First-principles data

C29H4 [P-1], carriers: holes / DFT-HSE06 / min[E_VB1(k) − E_VB2(k)] for the top two valence bands near the VBM (HSE06): 0.23 eV / in-plane hole effective mass anisotropy m*_max/m*_min (HSE06): 17.8 / smallest in-plane principal hole effective mass (HSE06): 0.06 m_e